SrMg2Ag (Cmcm) by r²SCAN (remark: metallic, and in good metals electrons carry most of the heat) → electronic thermal conductivity from the Wiedemann–Franz law at 300 K 46 W m-1 K-1, B/G ratio 1.89, compressional wave velocity 3.86 km/s, transverse elastic wave velocity vt 2.15 km/s, average elastic wave velocity vm 2.39 km/s, Debye temperature (ΘD) 237 K, minimum lattice contribution to the thermal conductivity 0.50 W m-1 K-1